{"formula": "the reaction MoH2(EtCp)2* → MoH2(EtCp)* + (EtCp)* on Mo(110) precovered with 1.7 (EtCp) per nm²", "case": "1.75 nm² cell", "xc": "optB88-vdW//rev-vdW-DF2", "remark": "the same calculation in rev-vdW-DF2 missed its lab check on clean surfaces' barriers; only an estimate, as no saddle converged", "energy of the transition state relative to the gas-phase reactant [eV]": -3.25, "energy of the transition state less that on the clean surface, both relative to the gas [eV]": 1.06}
{"formula": "dissociation of adsorbed CH₃CH₂I into C₂H₅* and I* on Ru(0001) bearing 1.3 1,5-cyclooctadiene per nm²", "case": "1.59 nm² cell, cod: 1,5-cyclooctadiene", "xc": "optB88-vdW//rev-vdW-DF2", "remark": "the same calculation in rev-vdW-DF2 missed its lab check on clean surfaces' barriers; any barrier to entering the layer is left out; further bonds break past the saddle", "energy of the transition state relative to the gas-phase reactant [eV]": -1.09}
{"formula": "HCHO* dissociation to CH₂* and O* on the Ir(111) surface with 1.9 preadsorbed EtCp ligands per nm²", "case": "A = 1.61 nm²", "xc": "r2SCAN+rVV10//rev-vdW-DF2", "remark": "the same calculation in rev-vdW-DF2 missed its lab check on clean surfaces' barriers; any barrier to entering the layer is left out", "energy of the transition state relative to the gas-phase reactant [eV]": -0.25}